First-principles data

With B2GP-PLYP-D3(BJ)//ωB97X-D3(BJ), we obtain for the gas-phase dissociative ionization e⁻ + Ir(EtCp)(C2H4) → Ir(C2H4) + EtCp⁺ + 2 e⁻ (remark: not checked against measurements; a ground state's spin is unsure) a 0 K thermochemical threshold energy of 12.00 eV.
Calculations on V_O in amorphous In-Ga-Zn-O (In:Ga:Zn = 5:1:6 at. ratio) (sample #5, 162 atoms) with HISS (remark: a learned potential made the glass; not checked against measurements) yield an E_C − ε(+2/0) with each charge state at its lowest-energy site of -0.10 eV.
With PBEsol ΔSCF on r2SCAN+rVV10 geometries, we obtain for an N atom (in C8H24N4Zr; bonded to 2 C and Zr, and to Si of the surface) of reacted Zr(NMe2)4 (split into C6H18ClN3Zr (with Cl from the slab, with no bond to the surface) and C2H6N (on Si)) on 2×1-reconstructed Si(100) slab with both atoms of every dimer singly Cl-terminated (coverage = 0.85/nm2) (remark: its lab check passed, but had no case like this; other products may be lower) a N 1s core-electron binding energy (CEBE) from the adsorbate-free substrate's vacuum level on a scale anchored to one measured line of 404.07 eV.
Calculations on the reaction Hf(OtBu)4 → Hf(OtBu)3* + OtBu* (Hf(OtBu)4 = tetrakis(tert-butoxo)hafnium) at a full inhibitor layer of trimethoxy(propyl)silane (bound by Si(nPr)(OMe)3 → SiC5H13O2* + CH2O* + ½ H2; 2.0 per nm²) on bare W(110) surface (lateral cell area: 1.48 nm²) with r2SCAN+rVV10 (remark: not checked against measurements; from a constrained structure, not a true saddle; the inhibitors move aside, over an unknown barrier) yield a ΔE_TS (vs. separated reactants) of 3.53 eV, a barrier height measured from the adsorbed state of 4.60 eV and a transition-state energy difference between the inhibited and uninhibited surfaces (inhibited − uninhibited, each at its best site) of 6.44 eV.
With r2SCAN with half a core hole, we obtain for an O atom (neighbours Ga at 1.90 Å (which has 4 O), Zn at 1.99 Å (4 O), In at 2.13 Å (6 O), In at 2.20 Å (6 O)) in amorphous oxide with a metal composition of In:Ga:Zn = 1:2:1 (sample 4, generated by quenching, no defect introduced, smeared by 1 eV, energy axis anchored to the peak position measured for ZnO) (remark: not checked against measurements; a learned potential made the glass) an O K-edge absorption cross section at the 1st of 2 peaks of 1.18 Mb and a peak absorption cross section at the oxygen K edge (2nd peak out of 2) of 1.05 Mb.
Calculations on a freestanding (101)-oriented tetragonal HfO2 (P42/nmc) thin film with a thickness of 6 cation layers (indexed on a 3.6 × 3.6 × 5.2 Å cell, 1×2 cell, bare, doped with 2 Al for Hf and 1 O vacancy per 89 Å² cell, dopants in the second cation layer) with r2SCAN on r2SCAN+rVV10 geometries (remark: not checked against measurements; the doped film is only metastable) yield an energy to dissolve Al from α-alumina, with the displaced host cations forming monoclinic HfO2 of 0.220 eV per Al and a Δ(E_vac,near − E_vac,far) on doping (faces near to and far from the dopants) of -0.80 eV.
With HSE06 on r2SCAN+rVV10 geometries, we obtain for a 90° (011) domain wall with head-to-tail polarization in ferroelectric Pca2_1 ZrO2 (a twin that exchanges b and c, by the operation (a,c,-b)) (remark: not checked against measurements) a calculated VBM–CBM gap (of a single domain, on the supercell's k-mesh) of 5.53 eV, a calculated VBM–CBM gap (with the walls, on the supercell's k-mesh) of 5.13 eV, a valence band maximum referenced to the monodomain VBM of 0.07 eV, a conduction band edge relative to a single domain's of -0.33 eV and a size of the potential step across the wall of 0.40 eV.
Calculations on the F interstitial in indium gallium zinc oxide InGaZnO4 [P2/m, monoclinic] (Ga and Zn ordered in rows, charge 0, spin 1/2, about Cs symmetry, nucleus: O with 1 Ga at 1.90 Å and 2 Zn at 1.99 Å, 2.22 Å from the atom with the most spin) with HSE yield a ¹⁷O principal hyperfine coupling constant (smallest in magnitude) of 0.64 MHz, an oxygen-17 hyperfine interaction tensor eigenvalue with the middle absolute value of 0.82 MHz, a ¹⁷O A-tensor eigenvalue of largest magnitude of -199 MHz and an A_iso^core(¹⁷O) of 57.6 MHz.